1. rhombohedral Zn3Pd4 [R-3, No. 148]: r²SCAN intraband plasma frequency 4.88 eV, Fermi velocity vF (rms) 5.59 ×10⁵ m/s, product of resistivity and mean free path 13.0 ×10⁻¹⁶ Ω m², minimum plasma frequency 4.27 eV, ħω_p (max) 5.16 eV, product of bulk resistivity and mean free path (ρ0λ) along the optimal axis 12.0 ×10⁻¹⁶ Ω m²
2. orthorhombic SnZn5Ir6 [Immm, No. 71]: r²SCAN intraband plasma frequency 6.19 eV, Fermi velocity vF (rms) 8.46 ×10⁵ m/s, product of resistivity and mean free path 11.3 ×10⁻¹⁶ Ω m², minimum plasma frequency 6.03 eV, ħω_p (max) 6.45 eV, product of bulk resistivity and mean free path (ρ0λ) along the optimal axis 10.4 ×10⁻¹⁶ Ω m²